Calculated properties

[r²SCAN] Cs2TlCuVTe4 (P212121) (remark: the magnetic order is undecided): largest atomic moment = 1.27 μB, magnetisation = 0.00 T, lead of parallel spins over the best other order = 0.0 meV per magnetic atom
[an independent-particle absorption spectrum (r2SCAN+U+rVV10)] orthorhombic CuGeO3: limiting solar efficiency of a film 30 nm thick = 1.8 %
[derived from displacements and Berry phases for the dielectric response (r2SCAN+U)] TaV2O6 (P1): mean frequency of the polar vibrations = 318 cm⁻¹
[r2SCAN+rVV10] LiGaGeSe4 (I-4): bulk modulus = 32 GPa
[HSE] K2NaAgAl4S8 (P-1): theoretical least direct gap = 3.66 eV
[Boltzmann equation in PET-OMat, on a structure that the potential relaxed and DFT didn't] NiGeO3 (C2/c), temperature: 300: mean lattice thermal conductivity at 300 K by the Boltzmann equation in a learned potential = 10.29 W/(m K), lattice thermal conductivity in its best direction at 300 K by the Boltzmann equation in a learned potential = 14.28 W/(m K), lattice thermal conductivity in its worst direction at 300 K by the Boltzmann equation in a learned potential = 8.17 W/(m K), ratio of the best direction's lattice thermal conductivity to the worst's at 300 K by the Boltzmann equation in a learned potential = 1.75, mean lattice thermal conductivity with one isotope of each element at 300 K by the Boltzmann equation in a learned potential = 10.47 W/(m K), mean width of the phonons, as a share of their frequency, at 300 K by the Boltzmann equation in a learned potential = 1.41 %
[r2SCAN+rVV10] CuHg2GaTe4 (I-42m): bulk modulus = 49 GPa
[r²SCAN] LiGaTi2O6 (R3): density = 4.51 g/cm³, cohesive energy = 5.95 eV/atom
[HSE] InTaOF4 (P4/mmm): electronic permittivity = 2.81, lowest optical vibration at Γ = -85 cm⁻¹, highest vibration at Γ, with the longitudinal shift = 779 cm⁻¹
[r²SCAN] Cu2GeTe3 (Pnma): shear modulus = 18 GPa, Young's modulus = 48 GPa
[r2SCAN+rVV10] NF3 (Pa-3): density = 2.15 g/cm³, cohesive energy = 2.39 eV/atom
[r2SCAN+D4] Bi2CdSe4 (R-3m): theoretical least direct gap = 0.82 eV
[r²SCAN] Y5Ga2Pb13 (Pm): theoretical band gap = 0.00 eV
[Boltzmann equation in r2SCAN] BaLa4Si3O13 (P6_3), temperature: 300: mean lattice thermal conductivity in r2SCAN at 300 K = 1.32 W/(m K), lattice thermal conductivity in its worst direction at 300 K by the Boltzmann equation in r2SCAN = 1.29 W/(m K), ratio of the best direction's lattice thermal conductivity to the worst's at 300 K by the Boltzmann equation in r2SCAN = 1.04, mean width of the phonons, as a share of their frequency, in r2SCAN at 300 K = 3.7 %, share of the lattice thermal conductivity that is tunnelling between modes at 300 K by the Boltzmann equation in r2SCAN = 36.76 %
[r²SCAN] Sc5Ge3 (10-10) surface (P6_3/mcm): surface energy = 1.59 J/m²
[r²SCAN] Ni2GaGe (Fm-3m): shear modulus = 28 GPa, Young's modulus = 80 GPa